[r2SCAN meta-GGA] monoclinic Mg3Ag2Au2 in C2/m: formation energy from the elements = -0.4 eV/atom
[r²SCAN shifted to the HSE06 gap] triclinic PbTh(PO4)2 in P-1: long-wavelength index of refraction = 1.87, electronic dielectric constant = 3.48, real refractive index (589 nm) = 1.89, long-wavelength birefringence = 0.038, optical birefringence at 589 nm = 0.040, Abbe number (νd) = 52
[r2SCAN meta-GGA] orthorhombic HfCu5Zn7 in Imm2: 450 nm reflectance = 49 %, 550 nm reflectance = 64 %, 633 nm reflectance = 72 %, 650 nm reflectance = 72 %
[r2SCAN meta-GGA] orthorhombic Eu2(CO3)2(C2O4)·2H2O in Amm2: nearest-neighbour H–O distance = 0.97 Å, nearest-neighbour C–O distance = 1.25 Å, nearest-neighbour Eu–O distance = 2.43 Å
[r2SCAN meta-GGA] trigonal ScHf3Sn2C2 in P3m1: nearest-neighbour Hf–C distance = 2.26 Å, nearest-neighbour Sc–C distance = 2.30 Å, nearest-neighbour Hf–Sn distance = 3.07 Å
[r2SCAN meta-GGA] tetragonal LuCoGa5 in P4/mmm: nearest-neighbour Co–Ga distance = 2.43 Å, smallest gallium–gallium separation d_min = 2.55 Å, nearest-neighbour Lu–Ga distance = 2.92 Å
[r2SCAN meta-GGA] tetragonal TiRh4Zn2In in P4/mmm: mean atomic volume = 14 Å³ per atom
[r2SCAN meta-GGA] monoclinic NaBe2GaCl6 in C2/c: principal component of the electric field gradient at the sodium site = 0.28 ×10²¹ V/m², η of the EFG at Na = 0.82, Na quadrupolar coupling constant CQ (absolute value) = 0.709 MHz, frequency of the uppermost Na NQR line = 0.392 MHz, principal component of the electric field gradient at the beryllium site = -0.27 ×10²¹ V/m², η of the EFG at Be = 0.63